r2SCAN+rVV10 gives Ga2NaI3 [I4/mmm] an average atomic basin volume of sodium from Bader analysis of 10.3 Å³, an average atomic basin volume of gallium from Bader analysis of 24.2 Å³ and an average atomic basin volume of iodine from Bader analysis of 48.4 Å³.
r²SCAN gives NiCu4S4 [I-42m] an average atomic basin volume of copper from Bader analysis of 12.6 Å³, an average atomic basin volume of nickel from Bader analysis of 10.8 Å³ and an average atomic basin volume of sulfur from Bader analysis of 21.3 Å³.